Calculated properties

Compound; Space group; System; Theory; Result
gold indium phosphide AuIn₄P₂; C2/m; -; DFT-r2SCAN; formation energy -0.12 eV/atom
scandium gallium aluminum nitride Sc₃Ga₂Al₂N₇; R3m; -; DFT-r2SCAN; mean electron effective mass 0.45 m_e
rhodium cobalt germanide Rh₂CoGe; I4/mmm; fixed Rh₂CoSn cell; MVS; theoretical band gap 0.00 eV
AlB2-type B₂Cr; P6/mmm; biaxially strained by +1% in the (0001) plane; vdW-DF2; net magnetic moment 0.41 μB/atom